At the DFT-HSE06 level, a two-dimensional (2D) nanosheet of GaSbSeTe2 shows a calculated minimum direct band gap of 1.614 eV.